{"compound": "gas-phase reaction NbI3 → NbI2 + I", "method": "a collision-limit estimate on ωB97M(2)//PBE0-D3(BJ)", "remark": "not checked against measurements", "log10 of an upper bound on the high-pressure rate constant in s⁻¹ (200 °C)": -15.4, "log10 of an upper bound on the high-pressure rate constant in s⁻¹ (300 °C)": -9.9, "log10 of an upper bound on the high-pressure rate constant in s⁻¹ (400 °C)": -6.0}
{"compound": "gaseous Ta(NEt2)3", "system": "name: tris(diethylamido)tantalum", "method": "B2GP-PLYP-D3(BJ)//ωB97X-D3(BJ)", "remark": "not checked against measurements", "vertical ionization energy [eV]": 4.75, "adiabatic ionization energy [eV]": 4.55}
{"compound": "amorphous gallium zinc oxide with an atomic Ga:Zn ratio of 2:1", "system": "O atom (of a hydroxyl; neighbours Ga at 1.86 Å (which has 4 O), Zn at 1.93 Å (4 O); H at 1.001 Å; 1.0 Å from the defect) at interstitial H (charge +1; as a hydroxyl; nearest metals Zn at 2.3 Å, Ga at 2.4 Å, Zn at 2.6 Å, Zn at 2.8 Å and Ga at 3.1 Å)", "method": "HSE06 on r2SCAN geometries", "remark": "such values missed their lab check; a learned potential made the glass", "quadrupole coupling C_Q of ¹⁷O [MHz]": 6.05, "field-gradient asymmetry η": 0.57}
{"compound": "*NH3 → *NH2 + *H on Mo(110) predosed with chlorine to 5.3 atoms nm⁻²", "system": "supercell area of 1.12 nm²", "method": "rev-vdW-DF2", "remark": "this method missed its lab check on clean surfaces' barriers; the layer rearranges into a higher form than its reference, and a lower one may exist", "activation barrier from the adsorbed reactant [eV]": 0.97, "reverse activation barrier from the separately adsorbed products [eV]": 1.54, "energy of the transition state less that on the clean surface, both relative to the gas [eV]": 0.40}
{"compound": "step Ta(CH3)3Cl2* + H* → Ta(CH3)2Cl2* + CH4* on TaSi2(10-12) with Si termination", "method": "optB88-vdW//rev-vdW-DF2", "remark": "the same calculation in rev-vdW-DF2 missed its lab check", "activation barrier from the separately adsorbed reactants [eV]": 0.77}
{"compound": "NiAl(110) (clean surface)", "system": "surface Al atom (bonded to 6 Ni and 4 Al, and to Br of the adsorbate; level with the adsorbate-free surface's top heavy atom) beside reacted HBr (split into Br (on Al and Ni) and H (on Ni)), surface concentration Γ = 1.08 nm⁻²", "method": "r2SCAN on r2SCAN+rVV10 geometries", "remark": "other products may be lower", "Bader charge of Al (ground state) [e]": 1.67, "Bader charge of Al (with the core hole, counting its charge) [e]": 0.17}
{"compound": "wz-AlN with a cation-site Er concentration of 33.3%", "system": "zero stress, single Al32Er16N48 SQS, homogeneous polarization switching via the nonpolar h-BN-like phase", "method": "DFT (r2SCAN)", "remark": "not checked against measurements", "switching barrier [meV per formula unit]": 209.9, "energy of the reversed state relative to the start, with the dopants left in place [meV per formula unit]": 2.0, "spontaneous polarization (half the charge switched along c) [μC/cm²]": 107.7}
{"compound": "elementary step CHOH* + * → HCO* + H* on Rh(111)", "method": "harmonic transition-state theory on rev-vdW-DF2", "remark": "this method missed its lab check on barriers", "log10 of the forward rate constant in s⁻¹ (200 °C)": 9.3, "log10 of the forward rate constant in s⁻¹ (300 °C)": 10.0, "log10 of the forward rate constant in s⁻¹ (400 °C)": 10.5, "log10 of the backward rate constant in s⁻¹ (300 °C, per site at unit coverages)": 4.8}
{"compound": "Al–Ti co-doped polar o-phase Hf0.5Zr0.5O2 (Pca2_1) with Al on 12.5% and Ti on 6.25% of cation sites, compensated by vacancies on 3.12% of O sites", "system": "no applied stress, one SQS realization with cell contents Hf13Zr13Al4Ti2O62", "method": "DFT (LDA)", "remark": "not checked against measurements; a more distorted form of the stress-free polar phase is lower", "calculated band gap (counting any defect levels) [eV]": 2.79}
{"compound": "ZnGaInO4", "space_group": "P2/m, #10", "system": "Sn–Mg complex (Sn_Ga–Mg_Zn), Ga and Zn ordered in rows, charge +1, atom: O with 1 Ga at 1.91 Å, 1 Mg at 1.99 Å, 1 Sn at 1.99 Å and 1 Zn at 2.41 Å, 2.0 Å from the defect", "method": "HSE06 ΔSCF on r2SCAN geometries", "remark": "such values missed their lab check", "core-level O 1s binding-energy shift (relative to the same site in the perfect crystal) [eV]": 0.73, "core-level O 1s binding-energy shift (relative to the mean over O's sites in the perfect crystal) [eV]": 1.01}
{"compound": "the gas-phase dissociative ionization e⁻ + SeMeBr → SeBr⁺ + CH3 + 2 e⁻", "method": "CCSD(T)//ωB97X-D3(BJ)", "remark": "not checked against measurements", "thermochemical threshold energy at 0 K [eV]": 11.66}
{"compound": "isolated HfO2(111) slab of 5 cation planes built from the cubic P-43m phase", "system": "adsorbate density 2 H2O/44 Å² on each face", "method": "one-shot HSE06 on r2SCAN+rVV10 orbitals and geometries", "remark": "not checked against measurements", "energy of the crystal that it was cut from relative to the bulk monoclinic (P21/c) phase [meV per cation]": 184.8}
{"compound": "monoclinic HfO2(010) sandwiched between TiN(001) electrodes with an excess of 3.7 O atoms/nm²", "system": "O atom (bonded to 2 Ti at 1.80 to 2.65 Å and 1 Hf at 1.96 Å; bonded to the added Ti; 1.8 Å into the monoclinic HfO2(010) from the electrode's outer plane) at Ti on Hf's site (3.2 Å into the monoclinic HfO2(010) from the electrode's outer plane) in a stack", "method": "LAK ΔSCF on r2SCAN geometries", "remark": "atoms' shifts narrowly missed their lab check; one small model of the interface; the oxide's binding energies are probably too high", "core-level O 1s binding energy (from the Fermi level, calibrated to one measured line) [eV]": 529.84}
{"compound": "wz-Ga0.75Sc0.25N containing compensating V_cation (4.17% of cation sites) and V_N (4.17% of N sites)", "system": "σ = 0, monodomain, single SQS configuration, Ga34Sc12N46", "method": "DFT (r2SCAN)", "remark": "not checked against measurements", "elastic constant C11 [GPa]": 250, "elastic constant C12 [GPa]": 104, "elastic constant C13 [GPa]": 86, "elastic constant C33 [GPa]": 245, "elastic constant C44 [GPa]": 63}
{"compound": "Si3N4 on the polar faces of Al0.25Ga0.75N", "system": "N atom (bonded to 3 Si at 1.74 to 1.82 Å; 1.8 Å from the defect's centre; 1.8 Å into the amorphous Si3N4 from the interface at the N face (000-1) of Al0.25Ga0.75N) at a Si dangling bond (backed by three N) (charge 0; spin moment 1 μB; 1.0 Å into the amorphous Si3N4 from the interface at the N face (000-1) of Al0.25Ga0.75N) in a stack", "method": "PBEsol ΔSCF on HSE06 geometries", "remark": "atoms' shifts narrowly missed their lab check; one small model of the interface; includes this model's interface dipole", "initial-state part of the N 1s shift (relative to the mean line inside the Al0.25Ga0.75N without the defect) [eV]": 0.01, "final-state (screening) part of the N 1s shift (relative to the mean line inside the Al0.25Ga0.75N without the defect) [eV]": 0.37}
{"compound": "amorphous Si3N4 surface with 4.3 NH2 nm⁻² and 4.3 NH nm⁻²", "system": "reaction Ru(PhEt)(Et-chd) → Ru(PhEt)* + Et-chd (Ru(PhEt)(Et-chd) = (1-ethyl-1,4-cyclohexadiene)(ethylbenzene)ruthenium), 1.16 nm² surface unit cell, gas-phase pressure of 10 Pa", "method": "transition-state theory on optB88-vdW//r2SCAN+rVV10", "remark": "r2SCAN+rVV10 missed its lab check on sticking probabilities; a lower path may exist; an approximate top, which may be no true saddle; crowded by its periodic images; its edge-sharing tetrahedra may be unusually reactive; one patch of a glass that a learned potential made; the slab has a lower form", "log10 of the net rate per site in s⁻¹, ignoring competing reactions (150 °C)": -14.1, "log10 of the net rate per site in s⁻¹, ignoring competing reactions (250 °C)": -10.4, "log10 of the net rate per site in s⁻¹, ignoring competing reactions (350 °C)": -8.0, "log10 of the net rate per site in s⁻¹, ignoring competing reactions (450 °C)": -6.5}